Simulation summary

Calculations on Hg at the Al position in w-AlN (charge 0, spin 1/2, about C3v symmetry, nucleus: Hg with 4 N at 2.16 to 2.27 Å, part of the defect, 2.27 Å from the atom with the most spin) with r2SCAN on HSE06 geometries (remark: the isotropic part lacks core polarization) yield an isotropic hyperfine constant a_iso of mercury-199 of -964 MHz and an anisotropic ¹⁹⁹Hg hyperfine constant b (A∥ = a + 2b) of 123 MHz.